{"compound": "As1 Cs1 K1 Mg2 Sb1", "space_group": "Imm2", "method": "DFT-HSE06", "formation energy [eV atom⁻¹]": -0.71}
{"compound": "calcium titanate", "space_group": "Imma", "system": "As on the O site (4-fold site), 1 in 24", "method": "DFT-HSE06", "lattice constant a [angstrom]": 5.537, "b-axis lattice constant [angstrom]": 7.693, "cell parameter along the c axis [angstrom]": 5.518, "average bond length at the dopant site (2 nearest neighbors) [angstrom]": 2.352, "relative variation of the volume per atom [%]": 5.640}
{"compound": "Cl1 H1 Li2", "space_group": "R-3m", "method": "r2SCAN+D3(BJ)", "remark": "doubtful: it includes the strain energy of another functional's geometry", "formation energy [eV atom⁻¹]": -1.21}
{"compound": "Cd1 Pb2 Se2 Te1 (010)", "space_group": "Immm", "system": "9.1 Å film", "method": "MS-B86bl", "ionisation energy [eV]": 4.24}
{"compound": "Ag1 Ga2 Pt1", "space_group": "Pmc2_1", "method": "SevenNet-l3i5 (machine-learned potential)", "Debye temperature ΘD from the average sound velocity [K]": 179.7}
{"compound": "Al3 Ge2 La3 Rh1", "space_group": "P-62m", "method": "PET-OMat-S (machine-learned potential)", "formation energy [eV atom⁻¹]": -0.79}
{"compound": "As2 Cu1 O2 Y2 Zn1", "space_group": "P-4m2", "system": "Ag on the Zn site, 1 in 4", "method": "DFT-HSE06", "D(E) averaged from about 0.4 eV below to about 0.4 eV above EF [states/eV per atom]": 0.165}
{"compound": "plutonium monobismuthide (110)", "space_group": "Fm-3m", "system": "11.1 Å film", "method": "PBEsol+SOC", "remark": "not the ground state", "γ_surf [J m-2]": 1.04}
{"compound": "Cl6 Cs1 Mn1 V1 (11-20)", "space_group": "P312", "system": "9.5 Å film", "method": "WC", "ionisation energy [eV]": 5.29}
{"compound": "ScZrGe4", "space_group": "Amm2", "method": "PET-MAD-S 1.6 (machine-learned potential)", "remark": "without LO-TO splitting", "highest-frequency Γ mode without LO–TO splitting [cm^-1]": 258}
{"compound": "Mo1 Ru1 V1 W1 (110)", "space_group": "F-43m", "system": "10.8 Å film", "method": "DFT-HSE06", "D(E) averaged from about 0.2 eV below to about 0.2 eV above EF [states/eV per atom]": 0.565}
{"compound": "cobalt (0001)", "space_group": "R-3m", "system": "6.7 Å film", "method": "DFT (LDA)", "remark": "doubtful", "spin polarization ratio near the Fermi energy [%]": -79.09}